Calculated properties

Calculations on In₂PAs (P3m1) (P3m1 order with 38% unlike pairs) with DFT-PBEsol (remark: doubtful: the gap is so narrow that the bands may be crossed or inverted) yield a theoretical energy band gap of 0.0 eV.

With PET-MAD-S 1.6 (machine-learned potential), we obtain for In₄Sb₃As (P4̄3m) a polycrystalline shear modulus in the Voigt-Reuss-Hill approximation of 20.48 GPa, a Young's modulus (Voigt–Reuss–Hill average) of 53.48 GPa, a single-crystal elastic constant C11 of 63.06 GPa, a single-crystal elastic constant C12 of 37.13 GPa, a single-crystal elastic constant C44 of 27.83 GPa and a polycrystalline Poisson's ratio ν (Hill average) of 0.305.